Q: What does r²SCAN+rVV10 give for a surface N atom (bonded to 3 Si, and to Hf of the adsorbate; level with the adsorbate-free surface's top heavy atom) beside reacted HfCp(NMe2)3 (split into C11H22HfN3 (on N and Si) and H (on N)) on bare (0001)-oriented β-Si3N4 surface (adsorption density 0.67 nm⁻²) (remark: the surface is metastable, as it has a lower form; other products may be lower)?
A: The distance from N to its nearest bonded Si neighbour is 1.79 Å, the N-Si bond length (max) is 1.83 Å and the N–Hf bond length to the adsorbate is 2.34 Å.